Simulation summary

Calculations on ordered Sn₀.₁₂₅Ge₀.₆₂₅Si₀.₂₅ [Cmm2] (+1.5% equibiaxial strain in (001)) with DFT (r2SCAN) yield an energy relative to the unstrained structure of 4.347 meV per atom and a mean biaxial stress (tension positive) of 1.929 GPa.